r2SCAN+rVV10+SOC gives the Zr<sub>4</sub>Sn<sub>2</sub>CN (11-20) surface in #164 (film thickness 6.6 Å) a vacuum work function of 3.56 eV.
HSE12+SOC predicts that the (010) surface of CsPdBr3 in C2/m (10.7 Å film) (remark: doubtful: it includes the strain energy of another functional's geometry) has a surface energy γ of 0.04 J m-2.
HSE06 predicts that a neutral Pt vacancy (V<sub>Pt</sub>) (next to 12 Pt) in Pt<sub>3</sub>Cu in #12 (simulation box of 36 atoms) has a DOS near E<sub>F</sub> (about ±0.4 eV) of 0.618 states/eV per atom.
HSEsol+SOC predicts that the CaPt<sub>3</sub>P (1 0 0) surface in #107 (film thickness 6.0 Å) (remark: doubtful) has a DOS near E<sub>F</sub> (about ±0.2 eV) of 0.334 states/eV per atom.
r²SCAN predicts that a neutral Bi vacancy in ScZrBi in I4/mmm (30-atom cell) has a DOS near E<sub>F</sub> (about ±0.4 eV) of 1.014 states/eV per atom.
PET-OMAD-S (machine-learned potential) predicts that the Sc<sub>6</sub>Sn<sub>2</sub>Si (10-10) surface in #189 (film thickness 6.6 Å) has a surface energy γ of 1.32 J m-2.
r2SCAN+SOC predicts that a neutral vanadium vacancy (Vac<sub>V</sub>) (site 4 of 7) in V<sub>15</sub>W in #65 (32-atom simulation cell, W-rich chemical potentials) has an E<sub>f</sub> of 2.89 eV.
HSE06 gives the NbRhAu (1 1 0) surface in #107 (film thickness 11.9 Å) a vacuum work function of 4.92 eV.
PBEsol gives Li on the Pt site (Li<sub>Pt</sub>) in L12 Pt<sub>3</sub>Ag in #221 (site fraction 1/24) (remark: doubtful) a substitution energy E<sub>sub</sub> of -0.84 eV.
SCAN+rVV10 gives the FePt<sub>2</sub>Ga (1 0 0) surface in #139 (film thickness 5.8 Å) a vacuum work function of 5.17 eV.
PBEsol predicts that Pb<sub>2</sub>SnSSe<sub>2</sub> in #139 has an atomic volume of 26.9 Å^3/atom.
PBEsol predicts that Ga<sub>3</sub>As<sub>2</sub>N in #36 has a v<sub>t</sub> (polycrystal) of 3.100 km s⁻¹ and a Debye temperature Θ<sub>D</sub> from the average sound velocity of 391.0 K.